DFT results

compound; space group; system; method; remark; result; lab value
AlB2-type MgB2; P6/mmm; (11-20) surface, 10.6 Å film; LDA; -; "average nearest-neighbor distance 1.927 Å; z_max − z_min of the slab's atomic positions 9.314 Å; shortest interatomic distance 1.568 Å"; -
tetragonal TiZrO4; I-4m2; (100) facet, t_film = 3.9 Å; PBE; -; E_vac − E_VBM 7.19 eV; -
H4SnN2F2; C2/m; sheet, 2 layers; rev-vdW-DF2; -; conduction-band effective mass 0.42 mₑ; -
Bi2Te3; R-3m; sheet, 1 layer; LDA; -; E_vac − E_VBM 5.54 eV; Bi2Te3 (R-3m): ionisation energy 5.3 eV (photoemission threshold)
tetragonal Mg2SSe; P4/mmm; (110) facet, t_film = 13.3 Å; r2SCAN; -; electron affinity (EA) 2.75 eV; -
rhombohedral CoTiSb; R3m; neutral cobalt on the antimony site (Co_Sb), -2% biaxial strain in the (111) plane of the ordered structure, 24-atom supercell, referenced to the pure elements; r2SCAN; doubtful: it includes the strain energy of another functional's geometry; ΔEf 3.76 eV; -
LiAgCl2; R3m; (11-20) surface, 4.0 Å film; PBEsol; -; E_surf 0.13 J m-2; -
tetragonal MgH2; -; neutral magnesium vacancy (V_Mg), 48-atom host supercell; PBEsol; -; "net spin magnetisation per cell 1.999 μB; maximum atom-resolved spin moment 0.156 μB"; -